Simulation summary

Formula & Space group & System & Functional & Result \\
\hline
NaCdIrH6 & F-43m & - & N12 & E_f -0.1 eV per atom \\
AuGeP2 & I-42d, tetragonal & - & r2SCAN+SOC & DOS near EF (about ±0.2 eV) 0.475 states/eV per atom \\
Sn7C & Pmm2 & - & r2SCAN & theoretical density 5.912 g/cm³; average nearest-neighbor distance ⟨dNN⟩ 2.530 Å; cell parameter a 4.345 Å; cell parameter along the b axis 8.801 Å; lattice constant c 6.192 Å; mean distance between the Sn site and its first-shell neighbors 2.727 Å \\
dicobalt silicide & Fm-3m, cubic & lattice fixed to that of Ir2Si & r2SCAN & lowest optical phonon frequency at Γ (imaginary shown as negative) 123.9 cm⁻¹ \\
Mg2Zn2TeS3 & Cm, monoclinic & - & PBEsol & lowest optical phonon frequency at Γ (imaginary shown as negative) 47.69 cm⁻¹ \\
K2CdSiSe4 & I-42m & on the lattice of Ag2CdSiSe4 & PBEsol & theoretical minimum direct energy gap 1.625 eV \\
disodium diselenide & R3m, rhombohedral & - & r2SCAN & theoretical VBM–CBM gap 0.7 eV \\
Ti7GaN2 & Fm-3m & - & HSE12s & DOS near EF (about ±0.2 eV) 0.890 states/eV per atom \\